Computed values

CuSnO₂ (P4mm) by optB88-vdW => V/N 15.4 Å3/atom
MoTaS₄ (P6̄m2) by rev-vdW-DF2 => V/N 18.6 Å3/atom
LaIn2N3 (P-3m1), P-3m1 order with 17% unlike pairs by PET-OMAD-S (machine-learned potential) => V/N 14.3 Å3/atom
Zr₃Si₃P₈ (P6̄), at 5 GPa by PBEsol => V/N 17.6 Å3/atom